DFT results

Formula; Functional; Remark; Reaction energy with each species adsorbed separately [eV]
elementary step NH2NH* + * → NH2N* + H* on Ru(0001); RPBE//rev-vdW-DF2; not checked against measurements; -0.12
elementary step CH3C(CH2)OH* + * → CH3C(CH)OH* + H* on Mo(110); RPBE//rev-vdW-DF2; not checked against measurements; -0.54